With r2SCAN meta-GGA, we obtain for Zn2As (space group P4/nmm) an out-of-plane (c-axis) ρλ product of 12.90 10⁻¹⁶ Ω m².
With DFT (PBEsol), we obtain for Ti₂VWN₂ (space group P4mm) an out-of-plane (c-axis) ρλ product of 43.49 10⁻¹⁶ Ω m².
Calculations on BaRuTe (space group P-6m2) with DFT (PBEsol) yield an out-of-plane (c-axis) ρλ product of 224.0 10⁻¹⁶ Ω m².
Calculations on Ga₃NPSb (space group P3m1) with DFT (PBEsol) yield an out-of-plane (c-axis) ρλ product of 121.1 10⁻¹⁶ Ω m², a VRH Poisson's ratio of 0.329, a polycrystalline longitudinal sound velocity of 4.659 km s⁻¹, a shear sound speed (polycrystalline) of 2.353 km s⁻¹ and a Debye temperature derived from elastic moduli of 291.5 K.
With r2SCAN meta-GGA, we obtain for Y3Mg2In (space group P4/mmm) (on the lattice of Y3Ag2In) an out-of-plane (c-axis) ρλ product of 20.68 10⁻¹⁶ Ω m².
Calculations on Zr₄GaSi (space group I422) with r2SCAN meta-GGA yield an out-of-plane (c-axis) ρλ product of 10.34 10⁻¹⁶ Ω m².
With r2SCAN meta-GGA, we obtain for WCoGe (space group P6₃mc) (fixed NbCoGe cell) an out-of-plane (c-axis) ρλ product of 8.471 10⁻¹⁶ Ω m².
Calculations on TaRhNi (space group P6₃/mmc) with DFT (PBEsol) yield an out-of-plane (c-axis) ρλ product of 37.39 10⁻¹⁶ Ω m², a VRH Poisson's ratio of 0.347, a polycrystalline longitudinal sound velocity of 5.258 km s⁻¹, a shear sound speed (polycrystalline) of 2.543 km s⁻¹ and a Debye temperature derived from elastic moduli of 356.0 K.
Calculations on YAgAl (space group P6̄m2) with r2SCAN meta-GGA yield an out-of-plane (c-axis) ρλ product of 18.22 10⁻¹⁶ Ω m².
With DFT (PBEsol), we obtain for In₃P₂As (space group P3̄m1) (+1% strain along [0001], no Poisson relaxation) an out-of-plane (c-axis) ρλ product of 10.71 10⁻¹⁶ Ω m², a strain energy per atom of 0.788 meV per atom and an axial stress under uniaxial loading (tensile positive) of 1.106 GPa.
With DFT (PBEsol), we obtain for Ta₃W₂ (space group I4/mmm) an out-of-plane (c-axis) ρλ product of 8.471 10⁻¹⁶ Ω m².
Calculations on CaNbP (space group P4/nmm) (fixed CaZrP cell) with r2SCAN meta-GGA yield an out-of-plane (c-axis) ρλ product of 27.81 10⁻¹⁶ Ω m².
Calculations on Lu₂Mg (space group P6₃/mmc) with r2SCAN meta-GGA yield an out-of-plane (c-axis) ρλ product of 32.04 10⁻¹⁶ Ω m².
With r2SCAN meta-GGA, we obtain for AlB2-type yttrium diboride (space group P6/mmm) an out-of-plane (c-axis) ρλ product of 15.03 10⁻¹⁶ Ω m².
Calculations on YScNb2Ge2 (space group P4mm) with r2SCAN meta-GGA yield an out-of-plane (c-axis) ρλ product of 11.21 10⁻¹⁶ Ω m².
Calculations on MoCuZn (space group P4mm) (fixed MoIrZn cell) with r2SCAN meta-GGA yield an out-of-plane (c-axis) ρλ product of 15.78 10⁻¹⁶ Ω m².